rock-salt Al0.67Sc0.33N doped with 8.33 at.% B (cation basis), stress-free, one quasi-random Al28Sc16B4N48 cell by DFT (LDA) (remark: the same calculation in r2SCAN+rVV10 missed its lab check) => relative energy (wurtzite phase = 0) 77.1 meV per formula unit